Calculated properties

LC-ωPBE-D3(BJ)/SMD//B3LYP-D4 with no outer waters predicts that the aqueous conversion of [Ba(NH3)(H2O)8]²⁺ (capped square antiprismatic, singlet) to [Ba(NH3)(H2O)7]²⁺ (square antiprismatic, singlet) (mass-balanced with liquid-phase water) (remark: not checked against measurements) has a standard Gibbs energy change at 25 °C of -15.4 kJ/mol. rev-vdW-DF2 gives the dissociation of adsorbed AlF into adsorbed Al and adsorbed F on Al/Ir-terminated IrAl(110) (remark: this method puts whole depositions too far uphill) a reaction energy for separately adsorbed reactants and products of 1.61 eV.